Simulation summary

| crystal | space group | system | method | result |
|---|---|---|---|---|
| Fe2 Li3 O14 P4 | P1, #1 | element: Li | HSE06 | mean binding energy E_b of the Li atoms 4.84 eV; average open-circuit voltage (OCV) for full lithium removal 4.84 V; Li-induced volumetric strain with respect to the empty framework -6.3 %; energy above the convex hull of competing phases for the host emptied of all lithium 147 meV/atom; calculated electronic band gap of the fully Li-deintercalated structure 1.75 eV |
| WCo2B | Cmcm | - | r2SCAN | ρ_calc 12.90 g/cm^3; formation energy with respect to competing phases 95 meV/atom; E_coh 6.09 eV per atom; total DOS at the Fermi energy 0.44 per eV per atom |